compound, space group, case, functional, remark, E_f [eV]
trigonal Hf2VS4Se2, No. 164, "neutral Hf_V defect, 36-atom cell, from the pure elements", rVV10, -, -1.9
monoclinic Sn5Ge4Si3, No. 8, "neutral v_Ge defect (next to 2 Ge and 2 Si), 36-atom cell, from the pure elements", PBEsol, -, -0.1
tetragonal Nb5Ru, No. 123, "neutral v_Ru defect, 24-atom cell, Nb-rich", SCAN, doubtful: it includes the strain energy of another functional's geometry, 2.2
ZrTiMoIr, F-43m, "neutral Mo-on-Ir antisite, 32-atom cell, from the pure elements", MS-B86bl, doubtful: it includes the strain energy of another functional's geometry, 2.3
Sc4Sb3Te, Cmmm, "neutral B interstitial, 32-atom cell, from the pure elements", PET-MAD-S 1.6 (machine-learned potential), -, 2.3
cubic Zr6PtPd, No. 200, "neutral Pd_Zr defect, 32-atom cell, from the pure elements", r2SCAN+rVV10, -, -0.8
rhombohedral BaMgAgGa, No. 160, "neutral v_Ag defect, 32-atom cell, from the pure elements", r2SCAN, -, 0.6
monoclinic Hf3PTe3, No. 11, "neutral Te_i defect, 28-atom cell, from the pure elements", HSE06, doubtful: it includes the strain energy of another functional's geometry, 3.3